DFT results

Task: estimate the r²SCAN result for Pb substituting for Pd in Ba6PdN in C2/m, monoclinic (doped with 16.7% lead).
Answer: N(E) within ~0.4 eV of EF 0.973 states/eV per atom

Q: What does MS-B86bl give for Se substituting for O (3-fold site) in CaCuO2 in Cmcm, orthorhombic (site fraction 1/16)?
A: The N(E) within ~0.4 eV of EF is 0.194 states/eV per atom.